First-principles data

BaSrSi4 (space group C2221), (110) slab, t_film = 13.3 Å by PBE => specific surface energy 0.8 J/m2
KCdSb (space group P4/nmm), neutral vacancy on the potassium sublattice (V_K), periodic cell with 24 atoms by LDA => calculated energy separation between the highest filled and lowest empty states 0.000 eV
Ca2CuO2Br2, neutral Br vacancy in a sheet, 28-atom cell by r2SCAN (remark: doubtful) => workfunction 4.7 eV
δ′-LiAl3, (111) slab, t_film = 20.9 Å by PBE+D3(BJ) (remark: doubtful: it includes the strain energy of another functional's geometry) => specific surface energy 1.2 J/m2
WPt3 (space group I4/mmm) by r2SCAN => density of states N(E) averaged over approximately E_F ± 0.4 eV 0.626 states/eV per atom
SnSiGe2 (space group I-42d), (110) slab, 10.3 Å slab, dangling bonds saturated with H by PBE+D3 => VBM depth below vacuum 4.5 eV
delta3-MoN, titanium at the molybdenum position (Ti_Mo) (site 1 of 2), 1 in every 16 substituted by PBEsol (remark: doubtful: it includes the strain energy of another functional's geometry) => substitution energy E_sub -2.4 eV
SbGaSe2Te (space group R3m), sheet, 1 layer by PBEsol+D3(BJ) (remark: doubtful) => EA 4.4 eV